Simulation summary

[r2SCAN linear response, Monte Carlo] Mg3NiO4 (space group Pm-3m), transition: Néel: Néel temperature from linear-response theory = 485 K
[r2SCAN+U linear response, Monte Carlo] GdNiSi3 (space group Cmmm), transition: Néel: Néel temperature from linear-response theory = 32 K